Computed values

According to hybrid DFT (HSE06), Ge on C's site next to O on C's site in C (space group Fd-3m) (charge -1, spin 1/2, about C1 symmetry, nucleus: C with 1 O at 1.31 Å and 3 C at 1.50 to 1.53 Å, 3.03 Å from the atom with the most spin) has a carbon-13 contact hyperfine coupling of 26.6 MHz, a ¹³C anisotropic hyperfine parameter b (A∥ = a + 2b) of 4.62 MHz, a net spin within the atom's Voronoi cell of 0.030 electrons, a s-projected spin magnetization within the atom's PAW sphere of 0.004 electrons and a spin-up minus spin-down p occupation in the atom's PAW sphere of 0.019 electrons.
According to hybrid DFT (HSE06), S on C's site next to Ti on Si's site in 4H-SiC (space group P63mc) (4H polytype, charge +1, spin 1/2, on the quasi-cubic site of C and the quasi-cubic site of Si, about Cs symmetry, nucleus: C with 3 Si at 1.83 to 1.84 Å and 1 Ti at 2.04 Å, 2.04 Å from the atom with the most spin, mean of 2 alike) (remark: not fully relaxed) has a carbon-13 contact hyperfine coupling of -8.18 MHz, a ¹³C anisotropic hyperfine parameter b (A∥ = a + 2b) of 2.39 MHz, a net spin within the atom's Voronoi cell of 0.026 electrons, a s-projected spin magnetization within the atom's PAW sphere of -0.001 electrons and a spin-up minus spin-down p occupation in the atom's PAW sphere of 0.003 electrons.